Task: estimate the DFT (r2SCAN) result for a (11$\bar{2}$0)-oriented Al2 C1 O1 surface (P$\bar{6}$m2) (thickness t = 3.5 Å).
Answer: VBM depth below vacuum 5.7 eV

Task: estimate the DFT (PBEsol) result for the (110) surface of zinc-blende AlP (F-43m) (5.8 Å film).
Answer: VBM depth below vacuum 5.6 eV

Q: What does HSEsol give for a (11$\bar{2}$0)-oriented Bi1 Se1 Te1 Tl1 surface (R3m) (thickness t = 6.5 Å) (remark: doubtful: the step to a band edge, which was taken from another method's bands, may not hold here)?
A: The VBM depth below vacuum is 4.6 eV.

Task: estimate the DFT (PBEsol) result for a (111)-oriented vacancy-ordered double perovskite Cs$_{2}$TeCl$_{6}$ surface (Fm$\bar{3}$m) (thickness t = 18.1 Å).
Answer: VBM depth below vacuum 6.1 eV

Task: estimate the HSEsol result for a (001)-oriented Hf1 O4 Ti1 surface (P2/c) (thickness t = 5.0 Å).
Answer: VBM depth below vacuum 7.1 eV

Task: estimate the DFT (PBE) result for a (11$\bar{2}$0)-oriented wurtzite SiGe surface (P6$_{3}$mc) (slab thickness 11.9 Å, H-passivated).
Answer: VBM depth below vacuum 4.5 eV

Task: estimate the r2SCAN+rVV10 result for a sheet of Ga1 In1 Se2 (Cm) (2 layers thick) (remark: doubtful).
Answer: VBM depth below vacuum 5.4 eV

Task: estimate the DFT (PBEsol) result for the (11-20) surface of 2H-SiC (P63mc) (7.7 Å film, hydrogen-capped).
Answer: VBM depth below vacuum 5.2 eV